First-principles data

Crystal; System; Method; Remark; Height-matched single-line IR intensity gained per simulation cell [km/mol]
α-cristobalite SiO2(101) with 4.9 single silanols per nm²; "gain peak (mostly the umbrella of CH3 bonded to C; the higher in wavenumber of 2 such) in the infrared difference spectrum (after less before, reacting groups only, field normal to the surface, 20 cm-1 line width) of the step O-HfCl3* + tBuOH → O-HfCl2(OtBu)* + HCl (earlier: HfCl4 binds at O-H and loses Cl as HCl), 1.6 nm² cell"; r2SCAN+rVV10; "not checked against measurements; the product may have lower forms"; 3.8
pristine Si(001)(2×1); gain peak (mostly the antisymmetric stretch of H bonded to two Si) in the infrared difference spectrum (after less before, reacting groups only, field normal to the surface, 20 cm-1 line width) of the step Si2H6(g) → Si2H5* + H* (at the two atoms of one dimer (bare Si and bare Ge)), lateral cell size 2.4 nm²; r2SCAN+rVV10; "not checked against measurements; the product may have lower forms"; 100